DFT results

Formula, Symmetry, Theory, Remark, Energy of mixing from SnSb3 and SnAs3 in the Pmm2 structure [meV/atom]
Sn2Sb3As3, Fmm2, WC, doubtful: it includes the strain energy of another functional's geometry, -11.62